Calculated properties

Compound; Symmetry; System; Theory; Result
trigonal Pb2CdBeTe4; #156; -; DFT-HSE06; volume 37 Å³ per atom
body-centered cubic strontium; -; -0.75% (111) biaxial strain; optB88-vdW; "density of states within about 0.2 eV of the Fermi level 1.032 states/eV per atom; mean Fermi velocity 3.122 10⁵ m/s; energy relative to the unstrained cell 0.627 meV/atom; mean in-plane stress, positive in tension -0.255 GPa"
tetragonal Sc3Ag2Hg; #123; -; PET-OMat-S (machine-learned potential); bulk modulus 77 GPa
orthorhombic FeCo5Ga6; #71; -; PET-OMat-S (machine-learned potential); formation energy -0.2 eV per atom